According to hybrid DFT (HSE06), the Au_{Si} defect in diamond cubic silicon (charge 0, spin 1/2, about C1 symmetry, nucleus: Si with 3 Si at 2.30 to 2.39 Å and 1 Au at 2.41 Å, 3.82 Å from the atom with the most spin) (remark: not the lowest state that a search found; the ground state is unsure; rough, as it's sensitive to the k-mesh; the isotropic part lacks core polarization) has a ²⁹Si isotropic hyperfine coupling constant of 49.8 MHz and an axial spin-dipolar term b of the ²⁹Si A-tensor (A∥ = a_iso + 2b) of 9.52 MHz.